We ran PBEsol on trigonal Rb₂KAt₃ in P-3m1, No. 164 and found that its computed minimum direct energy gap is 2.917 eV.
When tetragonal TaZn₂Al in P4/mmm, No. 123 is calculated with OFR2, the density of states N(E) averaged over approximately EF ± 0.2 eV is 0.224 states/eV per atom.
We ran PBEsol on hexagonal Hf₂Al in P6₃/mmc, No. 194 (remark: without LO-TO splitting) and found that its maximum zone-center phonon frequency (no LO-TO splitting) is 306 cm-1.
When cubic LiRh₂Al in Fm-3m, No. 225 is calculated with r2SCAN, the ΔEf is -0.69 eV per atom.
We ran SevenNet-l3i5 (machine-learned potential) on SrOs2O6 in P-31m (+1.5% biaxial strain in the (0001) plane) and found that its energy relative to the unstrained structure is 4.974 meV per atom and its mean in-plane stress σ∥ (positive = tensile) is 3.800 GPa.
We ran HSE06 on CdSeO4 in Pmn21 and found that its computed energy band gap is 4.20 eV.
When Ca2MgS3 in P-3m1 is calculated with PET-OMAD-S (machine-learned potential), the ΔEf is -1.96 eV per atom.
We ran r2SCAN+D3(BJ)-ATM on orthorhombic lanthanum scandium oxide in Pnma, No. 62 (under uniaxial strain of +1.2% in the [010] direction) (remark: without LO-TO splitting) and found that its maximum zone-center phonon frequency (no LO-TO splitting) is 673 cm-1.